Calculated properties

PET-OMAD-S (machine-learned potential) run on ScV₂Ga₄ (#139), (101) facet, t_film = 8.0 Å finished: surface energy = 1.57 J/m2